First-principles data

r2SCAN+rVV10 run on H-covered Si(001)-2×1, strained by −1.5% in its plane, reaction H* + H* → H2(g) (recombinative desorption) at the two atoms of one dimer (Si-H and Si-H), 2.29 nm² cell finished: R(H-H) in the transition-state geometry, new bond = 0.97 Å, transition-state interatomic distance of the Si–H bond broken in the reaction, smaller of two values = 1.68 Å, TS bond length of the longer of the two Si–H bonds that are cleaved = 2.11 Å, lower bound on the imaginary frequency of the transition state = 880 cm⁻¹